[optB88-vdW on rev-vdW-DF2 geometries] clean Ni(111), ordered monolayer of the phosphonic acid C18H39O3P (R-PO(OH)2 → RPO3H* + ½ H2, R = octadecyl), 1-molecule cell, 3.21 molecules/nm² (remark: not checked against measurements; uncertain by about 0.2 μB): spin moment of the ferromagnetic slab after coating minus that before = 0.3 μB per molecule